Computed values

Pd2Nb5 (100) surface (I4/mmm), 8.2 Å thick film / r2SCAN / specific surface energy: 2.45 J m-2
In9Mg2Sr3 (C2/m), substitutional Ag impurity at the In site (AgIn) (8-fold site), substitution level 1/18 / HSE06 / substitution energy: -0.14 eV